DFT results

half-Heusler SnInLi was studied in r2SCAN, where its ΔE_f equals -0.27 eV per atom.
Within r2SCAN, tetragonal Mn2SeS (space group P4/nmm, tetragonal) is found to have a ΔE_f of -0.98 eV per atom.
Within r²SCAN+D4, monoclinic Cu4SI2 (space group P21, monoclinic) is found to have a ΔE_f of -0.17 eV per atom.
Within r2SCAN, tetragonal In5Hg6 (space group P4/mmm, tetragonal) is found to have a ΔE_f of 0.02 eV per atom.
Within r2SCAN, orthorhombic TcScB4 (space group Cmmm, orthorhombic) is found to have a ΔE_f of -0.68 eV per atom.
tetragonal TiURb2O6 (space group P4/nmm, tetragonal) was studied in r2SCAN, where its ΔE_f equals -2.94 eV per atom.
Within r2SCAN, tetragonal RhNa3Si (space group P4/mmm, tetragonal) is found to have a ΔE_f of -0.36 eV per atom.
Within HSE06, antiperovskite PbCa3O (space group Pm-3m, cubic) is found to have a ΔE_f of -1.62 eV per atom.